DFT results

gas-phase reaction GeH3(iPr) → GeH2 + C3H8
functional: PBE0-D3(BJ)
remark: the same calculation in ωB97M-V missed its lab check
ΔH‡_298K for a single step: 237.8 kJ mol⁻¹
single-step entropy of activation, ΔS‡, at 298 K and 1 bar: 9 J/(mol K)

gas-phase abstraction Ta((CH3)3CN)(N(CH3)2)3 + H → Ta((CH3)3CN)(CH3NCH2)(N(CH3)2)2 + H2
functional: PBE0-D3(BJ)//ωB97X-D3(BJ)
remark: the same calculation in ωB97M-V missed its lab check on activation energies
enthalpic barrier at 298 K from infinitely separated reactants along the doublet reaction path: -0.1 kJ mol⁻¹